Calculated properties

[ωB97X-D3(BJ)] gaseous Sb(SiMe3)Cl2⁺, doublet, cation of: dichloro(trimethylsilyl)antimony: Hirshfeld partial charge on antimony = 0.55 e, sum of Hirshfeld atomic charges over the trimethylsilyl ligand = 0.55 e, Hirshfeld charge on each Cl atom = -0.05 e, Sb Hirshfeld spin population = 0.55, SiMe3 Hirshfeld spin population = 0.28, spin population (Hirshfeld) of each chlorine atom = 0.08